Computed values

chromium boride (Cr₃B₄) in Immm, element: B, temperature: 1200, vacancies: 2
functional: PET-OMat, by classical dynamics
remark: perhaps an upper limit
base-10 logarithm of the boron tracer diffusivity D* (or its upper bound) at 1200 K and 2% vacancies on the B sublattice, by MD using a universal MLIP: -8.83 cm²/s